{"formula": "bare α-Al2O3(0001)", "case": "recoil ejection of Al from the surface, outward normal impulse on the aluminum atom, bound to the surface via 6 oxygen neighbors and recessed 1.01 Å from the highest atom, recoil energy 25.2 eV, one trajectory in a 1.37 nm² cell at 0 K", "xc": "r²SCAN molecular dynamics", "kinetic energy of the Al along the normal (at 4.08 fs) [eV]": 22.93, "kinetic energy of the Al along the normal (at 8.41 fs) [eV]": 20.39, "kinetic energy of the Al along the normal (at 12.19 fs) [eV]": 18.85, "kinetic energy of the Al along the normal (at 17 fs) [eV]": 15.85, "kinetic energy of the Al along the normal (at 21.4 fs) [eV]": 12.86, "kinetic energy of the Al along the normal (at 27.4 fs) [eV]": 9.45}
{"formula": "bare RuAl(110)", "case": "recoil ejection of Al from the surface, kick along the outward normal to the Al atom, which has 6 Al-Ru and 4 Al-Al bonds to the surface and lies 0.01 Å below the highest atom, 1.00 nm² cell at 0 K, one trajectory after a recoil of 7.821 eV", "xc": "r²SCAN molecular dynamics", "kinetic energy of the Al along the normal (at 67.28 fs) [eV]": 1.68, "kinetic energy of the Al along the normal (at 80.96 fs) [eV]": 1.29, "kinetic energy of the Al along the normal (at 100.01 fs) [eV]": 0.93}